First-principles data

According to TM, the point defect Pt$_\text{Ni}$ in niobium nickel selenide (NbNi$_{3}$Se$_{4}$) [P$\bar{4}$3m, #215] (1/12 substitution) (remark: doubtful: the moment doesn't fit the electron count, so bands are partly filled on this k-mesh) has a net spin magnetisation per cell of 9.608 μ_B and a largest on-site spin moment of 0.706 μ_B. According to PBEsol+SOC, the point defect V$_\text{Si}$ (q = 0) (site 1 of 2) in SnGeSi$_{2}$O$_{8}$ [P2, #3] (24-atom supercell) has a net spin magnetisation per cell of 4 μ_B, a largest on-site spin moment of 0.519 μ_B and a highest atom-resolved orbital moment m$_{L}$ in absolute value of 0.003 μ_B. At the r2SCAN level, the point defect Te$_\text{Bi}$ in eulytine (bismuth orthosilicate) (1/8 substitution) shows a net spin magnetisation per cell of 1 μ_B. According to N12, the point defect V$_\text{La}$ (q = 0) in La-Cr-Ga compound La$_{2}$CrGa$_{6}$ [Fm$\bar{3}$m, #225] (36-atom supercell) (remark: not the ground state; doubtful) has a net spin magnetisation per cell of 0.006 μ_B and a largest on-site spin moment of 0.002 μ_B. At the rev-vdW-DF2 level, the point defect Se$_\text{P}$ in potassium sodium indium phosphide (K$_{2}$NaInP$_{2}$) [C2/c, #15] (1/8 substitution) (remark: doubtful: the moment doesn't fit the electron count, so bands are partly filled on this k-mesh) shows a net spin magnetisation per cell of 0.555 μ_B and a largest on-site spin moment of 0.050 μ_B. At the PBEsol level, the point defect W$_\text{Ti}$ in γ′-TiCo$_{3}$ (1/8 substitution) (remark: doubtful) shows a net spin magnetisation per cell of 0.001 μ_B and a spin polarisation in the vicinity of the Fermi level of -4.64 %. According to r2SCAN, the point defect O$_\text{F}$ in potassium tetrafluoropalladate(II) [P4/mmm, #123] (1/16 substitution) has a net spin magnetisation per cell of 1 μ_B and a largest on-site spin moment of 0.559 μ_B. At the r²SCAN+D3(BJ) level, the point defect Te$_\text{Ti}$ (q = 0) in cesium titanium telluride (CsTiTe$_{2}$) [C2/c, #15] (32-atom supercell) shows a net spin magnetisation per cell of 4 μ_B and a largest on-site spin moment of 0.960 μ_B. At the r2SCAN level, Pt substituting for B in BN [F-43m] (1 in 27) shows a net spin magnetisation per cell of 3 μ_B. According to DD-r²SCANH, the point defect Ni$_\text{Cu}$ in CuAu-ordered copper aluminium diselenide (1/8 substitution) has a net spin magnetisation per cell of 1 μ_B and a largest on-site spin moment of 0.869 μ_B. According to r2SCAN, the point defect V$_\text{P}$ (q = 0) in Cs$_{2}$NiP$_{2}$S$_{6}$ [P2$_{1}$/c, #14] (44-atom supercell) (remark: doubtful: two programs disagree under PBEsol) has a net spin magnetisation per cell of 5 μ_B. At the r²SCAN+rVV10 level, the point defect N$_\text{O}$ (site 2 of 2) in a sheet of molybdenum dioxydichloride (1/8 substitution) shows a net spin magnetisation per cell of 1 μ_B and a largest on-site spin moment of 0.400 μ_B. According to PBEsol, the point defect Ir$_\text{Sn}$ in pyrite-type stannic oxide [Pa$\bar{3}$, #205] (1/8 substitution) has a net spin magnetisation per cell of 1.031 μ_B and a largest on-site spin moment of 0.612 μ_B. At the AM05 level, the point defect Co$_\text{i}$ (q = 0) in half-Heusler NbCoGe (48-atom supercell) (remark: doubtful: the moment doesn't fit the electron count, so bands are partly filled on this k-mesh) shows a net spin magnetisation per cell of 1.531 μ_B and a largest on-site spin moment of 1.140 μ_B. According to PBEsol, Sr substituting for K in K2TiO3 [Cmcm] (1 in 12) has a net spin magnetisation per cell of 1 μ_B and a largest on-site spin moment of 0.190 μ_B. At the WC level, Ti substituting for Zr in Sr2ZrAlO6 [Fm-3m] (1 in 4) (remark: doubtful) shows a net spin magnetisation per cell of 0.002 μ_B. According to rVV10, the point defect P$_\text{S}$ (site 4 of 4) in lead zinc sulfide (PbZnS$_{2}$) [P3m1, #156] (1/16 substitution) (remark: doubtful) has a net spin magnetisation per cell of 0.208 μ_B and a largest on-site spin moment of 0.024 μ_B. According to PBEsol, the point defect Pb$_\text{Na}$ in sodium beryllium arsenide (NaBeAs) [P6$_{3}$/mmc, #194] (1/8 substitution) (remark: doubtful) has a net spin magnetisation per cell of 0.368 μ_B and a largest on-site spin moment of 0.034 μ_B. According to r²SCAN+rVV10, the point defect Al$_\text{Pb}$ (site 1 of 2) in strontium calcium lead telluride (SrCaPb$_{2}$Te$_{4}$) [P2/m, #10] (1/8 substitution) has a net spin magnetisation per cell of 1 μ_B and a largest on-site spin moment of 0.389 μ_B. According to rVV10, a neutral Fe-on-Cl antisite (1-fold site) in FeCl4 [Cmmm] (30-atom cell) (remark: doubtful) has a net spin magnetisation per cell of 0.410 μ_B and a largest on-site spin moment of 3.488 μ_B. At the PBEsol level, Al substituting for Pb in alpha-PbO2 [Pbcn] (1 in 8) shows a net spin magnetisation per cell of 1.074 μ_B and a largest on-site spin moment of 0.421 μ_B. At the PBEsol level, a neutral P interstitial in Ga3AlP4 [P-1] (32-atom cell) (remark: doubtful) shows a net spin magnetisation per cell of 0.310 μ_B and a largest on-site spin moment of 0.068 μ_B. According to r²SCAN+rVV10, the point defect V$_\text{Cu}$ (q = 0) (site 3 of 3) in popovite (Cu$_{5}$As$_{2}$O$_{10}$) (34-atom supercell) has a net spin magnetisation per cell of 7 μ_B and a largest on-site spin moment of 0.717 μ_B. At the LDA level, the point defect Se$_\text{Cl}$ (1-fold site) in PtTeCl$_{2}$ [P2$_{1}$/m, #11] (1/16 substitution) (remark: doubtful: the moment doesn't fit the electron count, so bands are partly filled on this k-mesh) shows a net spin magnetisation per cell of 0.834 μ_B and a largest on-site spin moment of 0.246 μ_B. According to PBEsol+D3(BJ), the point defect Bi$_\text{Se}$ (site 1 of 2) in Cu$_{3}$PS$_{2}$Se$_{2}$ [Pmn2$_{1}$, #31] (1/8 substitution) (remark: doubtful: the moment doesn't fit the electron count, so bands are partly filled on this k-mesh) has a net spin magnetisation per cell of 0.776 μ_B and a largest on-site spin moment of 0.267 μ_B. At the optB86b-vdW level, the point defect N$_\text{O}$ (next to 1 W) in tungstic oxide [P6$_{3}$/mcm, #193] (1/18 substitution) shows a net spin magnetisation per cell of 1 μ_B and a largest on-site spin moment of 0.452 μ_B. At the r2SCAN level, the point defect S$_\text{I}$ (2-fold site) in potassium yttrium indium iodide (KYIn$_{2}$I$_{6}$) [R3, #146] (1/18 substitution) shows a net spin magnetisation per cell of 1 μ_B and a largest on-site spin moment of 0.241 μ_B. At the r2SCAN level, the point defect N$_\text{O}$ (next to 4 Er) in pyrochlore erbium stannate (1/28 substitution) shows a net spin magnetisation per cell of 25 μ_B and a largest on-site spin moment of 2.951 μ_B. According to HSE06, the point defect V$_\text{Sn}$ (q = 0) in barium aluminum tin hydride (BaAlSnH) [P3m1, #156] (36-atom supercell) (remark: doubtful) has a net spin magnetisation per cell of 0.500 μ_B and a largest on-site spin moment of 0.023 μ_B. According to LDA, the point defect Cl$_\text{O}$ in LuAlB$_{2}$O$_{6}$ [R$\bar{3}$, #148] (1/24 substitution) has a net spin magnetisation per cell of 1 μ_B and a largest on-site spin moment of 0.289 μ_B. At the PBEsol level, the point defect Te$_\text{Cl}$ in BaH$_{2}$O$_{7}$Cl$_{2}$ [C2/c, #15] (1/4 substitution) shows a net spin magnetisation per cell of 1 μ_B and a largest on-site spin moment of 0.189 μ_B. According to r2SCAN, the point defect V$_\text{Sc}$ (q = 0) (site 1 of 2) in scandium gallium aluminum nitride (Sc$_{2}$GaAlN$_{4}$) [Pm, #6] (32-atom supercell) has a net spin magnetisation per cell of 3 μ_B and a largest on-site spin moment of 0.660 μ_B.